Within PBEsol+DMFT, a nanosheet of MnPtSe4 (manganese platinum selenide) [C2/m, No. 12] (2 monolayers) (remark: not the ground state) is found to have a largest long-lived d-shell local moment in the paramagnetic state of 3.415 Bohr magnetons and a maximum equal-time d-shell moment of 3.621 Bohr magnetons.

A nanosheet of ordered WS1.4Se0.6 [Cm, No. 8] (layer count 1) was studied in HSE06+D3(BJ), where its electron band mass equals 0.28 m_e.